Simulation summary

Crystal; System; Method; Remark; Shortest V–B separation, defect charge +1 [angstrom]; off-center distance of the V dopant, charge state +1 [angstrom]
cubic BAs; vanadium incorporated on the B sublattice; r²SCAN; this charge state isn't settled; 2.13; 1.98